Computed values

Task: estimate the r2SCAN meta-GGA result for dimolybdenum nitride deposited on In2AsP (001).
Answer: γ_int 0.76 J/m2

Task: estimate the r²SCAN+rVV10 result for a film of tetragonal Ga2AsP (100) [zincblende (110)] on cubic lanthanum aluminate (110).
Answer: ideal work of separation 1.57 J/m2, shortest interatomic distance across the interface 1.96 Å and dipole potential step across the interface 1.64 eV

Task: estimate the r²SCAN+rVV10 result for a film of cubic TiIr3 (110) on tetragonal copper gallium sulfide (110).
Answer: shortest interatomic distance across the interface 2.26 Å and dipole potential step across the interface 0.00 eV

Q: What does r²SCAN+rVV10 with HSE06 band edges give for the lead (111)/Sn-terminated strontium stannate (010) (orthorhombic perovskite structure) interface?
A: The electron injection barrier is 0.86 eV.